## rhombohedral Sc8C3S5 in R-3m
r²SCAN results
bulk modulus B0: 124 GPa

## monoclinic In4Se2S3 in C2/m
r²SCAN+rVV10 results
bulk modulus B0: 57 GPa

## rhombohedral In3Se4 in R-3m
r²SCAN+rVV10, for the best-conducting or the mean polarisation results
photon energy for an interband contribution of 1 to the imaginary permittivity (light polarized along the best-conducting direction or polarization-averaged): 1.10 eV

## trigonal Pd3Au2Cd in P-3m1
phonons alone in r²SCAN, at 300 K results
electron MFP at 300 K from r²SCAN: 45.9 nm

## tetragonal AgBeAuSiTe4 (101) surface in I-4
r²SCAN results
surface energy σ: 0.2 J/m²

## hexagonal rubidium chloride in P63/mmc
HSE06 results
theoretical smallest valence-to-conduction band separation at the same k-point: 5.87 eV
experiment: RbCl (NaCl type, Fm-3m): band gap = 8.2 eV

## rhombohedral ordered Mg0.25Zn0.75Au in R-3m
r²SCAN results
magnetic moment per atom: 0.0 μ_B/atom

## Be3SiAs2Te2 in P-4m2
r²SCAN results
volumetric mass density: 4.62 g/cm³
decomposition energy (negative if stable): 19 meV atom⁻¹
energy of cohesion: 3.65 eV atom⁻¹

## hexagonal V3WS6 in P6322
r²SCAN+rVV10 results
atomic volume: 16 Å³/atom

## cubic Ba4Cu4Sn19 in I-43m
r²SCAN+rVV10 results
G: 12 GPa
tensile modulus: 34 GPa

## orthorhombic LiSr2AlSi2 in Ibam
GGA-PBEsol results
volumetric mass density: 3.17 g/cm³
decomposition energy (negative if stable): -38 meV atom⁻¹
total density of states (TDOS) at EF: 0.12 per eV per atom

## rhombohedral Li2PbTeO6 in R3
r²SCAN+rVV10 results
bulk modulus B0: 122 GPa

## cubic thallium(III) oxide in Ia-3, no spin
r²SCAN results
volumetric mass density: 10.18 g/cm³
energy of cohesion: 3.32 eV atom⁻¹
total density of states (TDOS) at EF: 0.048 per eV per atom
experiment: Tl2O3 (Ia-3): density = 9.65 g/cm³ (288 to 298 K, brown form), cohesive energy = 3.12 eV per atom (heats of formation)

## trigonal gallium vanadate in P3121
r²SCAN+U results
volumetric mass density: 3.31 g/cm³
decomposition energy (negative if stable): 20 meV atom⁻¹

## orthorhombic Zr2Co2SnTe in Pmc21
HSE06 results
theoretical bandgap energy: 0.0 eV

## rhombohedral ScHf2ZrC3N in R3m, spin-orbit: if heavy
the bands' velocities (r²SCAN, with PBEsol's spin-orbit correction) results
unscreened free-carrier plasma energy (r2SCAN meta-GGA, any SOC correction included): 3.00 eV

## hexagonal TaTcSi in P-62m
r²SCAN results
atomic volume: 15 Å³/atom

## wurtzite aluminum arsenide
r²SCANh results
magnetic moment per atom: 0.0 μ_B/atom

## orthorhombic ZnPd3O6 in Cmmm, temperature: 300
Boltzmann equation in PET-MAD, on a structure that the potential relaxed and DFT didn't results
isotropic average of the lattice thermal conductivity κl at 300 K from MLP-based BTE calculations: 11.73 W/mK
lattice thermal conductivity along the most conductive direction at 300 K from the Boltzmann transport equation with a machine-learned potential: 15.72 W/mK
smallest principal value of the MLIP-based BTE lattice thermal conductivity tensor at 300 K: 8.42 W/mK
MLIP-based Boltzmann-transport lattice thermal conductivity anisotropy (highest/lowest direction) at 300 K: 1.87
isotropic average of κl at 300 K in the absence of isotopic disorder (MLFF-based Boltzmann transport calculation): 12.06 W/mK
average fractional linewidth Γ/ω at T = 300 K from the phonon BTE with an ML potential: 1.77 %

## cubic silicon ditelluride in I-43m
r²SCAN results
magnetic moment per atom: 0.0 μ_B/atom

## rhombohedral YScB2N4 in R-3m
an optimally tuned hybrid with spin-orbit coupling results
theoretical bandgap energy: 4.2 eV

## tetragonal pentamolybdenum trisilicide (100) surface in I4/mcm
r²SCAN results
surface energy σ: 2.5 J/m²

## trigonal Mn2Al9C5N in P3m1
r²SCAN results
volumetric mass density: 3.27 g/cm³
decomposition energy (negative if stable): 152 meV atom⁻¹
energy of cohesion: 5.06 eV atom⁻¹
total density of states (TDOS) at EF: 0.09 per eV per atom

## orthorhombic K2MgGeO4 in Pca21
r²SCAN+rVV10 results
atomic volume: 15 Å³/atom